V_O with 2 N substituting for 2 adjacent O, near the amorphous HfO2/amorphous InGaZn4O7 interface, in the amorphous HfO2, 0.2 Å away from interface 1 by HISS (remark: one site in one model; one charge is only metastable; the glass itself may hold the carrier; involves a charge at which two N have bonded as N2 or its anion; the defect moves or rebonds away from this site; its depth differs with its charge; the same calculation in HSE06 missed its lab check) => defect level (+5/+4) above E_V of a-InGaZn4O7 3.55 eV